1. Ni2CuIn2, (11-20)-oriented slab, ca. 8 Å thick, in the ordered crystal's own setting, outermost In sites occupied by Ag: r²SCAN (remark: doubtful) density of states within about 0.2 eV of the Fermi energy 0.470 states/eV per atom
2. V3W (Fm-3m, #225): HSE density of states within about 0.4 eV of the Fermi energy 1.110 states/eV per atom
3. Rb2Li2Zn2TeS3 (C2, #5): MACE-MPA-0 (machine-learned potential) formation enthalpy -1.1 eV per atom
4. Cu4MnTe4 (001) surface (I-42m, #121), d_slab = 17.7 Å: BEEF-vdW density of states within about 0.2 eV of the Fermi energy 0.472 states/eV per atom, spin polarisation of the electronic states near the Fermi level 43.70 %, maximum atom-resolved spin moment 3.573 Bohr magnetons